Simulation summary

pristine W(110), one impact of a neutral 35 eV Ar atom, at normal incidence, aiming point 0.1 Å from the highest W atom, line of incidence 0.10 Å from surface W and 1.48 Å from W at a depth of 2.1 Å, substrate at 0 K, depths relative to the highest substrate atom, positive into the substrate / r2SCAN molecular dynamics (remark: one trajectory, not a mean) / kinetic energy of the target slab 1 fs into the simulation: 0.00 eV / kinetic energy of the target slab 6 fs into the simulation: 0.00 eV / kinetic energy of the target slab 11 fs into the simulation: 0.00 eV / kinetic energy of the target slab 16 fs into the simulation: 0.00 eV / kinetic energy of the target slab 21.3 fs into the simulation: 0.15 eV / kinetic energy of the target slab 26.1 fs into the simulation: 5.52 eV
pristine Pt(111), one impact of a neutral 6.8 eV Xe atom, θ_i = 30° from the normal, impact parameters b_1 = 1.24 Å and b_2 = 1.32 Å (both top-layer Pt), T_s = 0 K, depth = 0 at the topmost host atom, negative above / r2SCAN molecular dynamics (remark: one trajectory, not a mean) / kinetic energy of the target slab 366.9 fs into the simulation: 1.55 eV
(0001) facet of a graphite crystal, one impact of a neutral 14 eV Ar atom, θ_i = 60° from the normal, impact parameters b_1 = 1.62 Å and b_2 = 0.99 Å (both top-layer C), T_s = 0 K, depth = 0 at the topmost host atom, negative above / r2SCAN molecular dynamics (remark: one trajectory, not a mean) / kinetic energy of the target slab 51.2 fs into the simulation: 1.48 eV / kinetic energy of the target slab 70.5 fs into the simulation: 1.91 eV / kinetic energy of the target slab 89.8 fs into the simulation: 2.05 eV / kinetic energy of the target slab 109 fs into the simulation: 1.97 eV / kinetic energy of the target slab 128.2 fs into the simulation: 1.60 eV / kinetic energy of the target slab 170.3 fs into the simulation: 2.31 eV
bare Si(100), with buckled dimers (p(2×2)), one impact of a neutral 25 eV Ar atom, incident along the normal, on a line that passes 1.31 Å from Si 0.7 Å below the top and 0.90 Å from Si 1.4 Å below the top, slab at 0 K, depths below the host's highest atom, negative above it / r2SCAN molecular dynamics (remark: one trajectory, not a mean) / kinetic energy of the target slab 1.2 fs into the simulation: 0.00 eV / kinetic energy of the target slab 7.1 fs into the simulation: 0.00 eV / kinetic energy of the target slab 13 fs into the simulation: 0.00 eV / kinetic energy of the target slab 19.1 fs into the simulation: 0.07 eV / kinetic energy of the target slab 25.9 fs into the simulation: 1.41 eV / kinetic energy of the target slab 27.5 fs into the simulation: 2.42 eV
bare monoclinic HfO2(-111), one impact of a neutral 75 eV Ar atom, incident along the normal, aimed at a point 0.1 Å from the highest Hf atom, on a line that passes 1.69 Å from O at the top and 0.10 Å from Hf 0.9 Å below the top, slab at 0 K, depths below the host's highest atom, negative above it / r2SCAN molecular dynamics (remark: the pseudopotentials make the closest collision's repulsion too high; one trajectory, not a mean) / kinetic energy of the target slab 20.8 fs into the simulation: 23.38 eV / kinetic energy of the target slab 27.3 fs into the simulation: 39.72 eV / kinetic energy of the target slab 32.6 fs into the simulation: 37.16 eV / kinetic energy of the target slab 37.8 fs into the simulation: 34.87 eV / kinetic energy of the target slab 43 fs into the simulation: 32.74 eV / kinetic energy of the target slab 84.2 fs into the simulation: 17.98 eV